Calculated properties

Crystal & Space group & Method & Formation energy [eV/atom] \\
\hline
CoIrGa6 & Pmn21 & PBEsol & -0.34 \\